formula & system & theory & remark & ⁷¹Ga C_Q [MHz] & quadrupole asymmetry parameter η \\
\hline
a-Ga-Zn-O (cation ratio Ga:Zn = 5:1) & Ga atom (bonded to 4 O at 1.83 to 1.93 Å), sample 8, generated by quenching, no defect introduced & r2SCAN & such values missed their lab check; a learned potential made the glass; the sign means little, as η is near 1 & 18.5 & 0.95 \\
a-In-Ga-O (cation ratio In:Ga = 1:2) & Ga atom (bonded to 4 O; 3.64 Å from the defect) at an O vacancy (charge 0; the missing O was bonded to 1 In and 2 Ga; nearest metals Ga at 1.2 Å, In at 2.2 Å, Ga at 2.6 Å, Ga at 2.8 Å and Ga at 3.5 Å) & r2SCAN & such values missed their lab check; a learned potential made the glass & -20.7 & 0.55 \\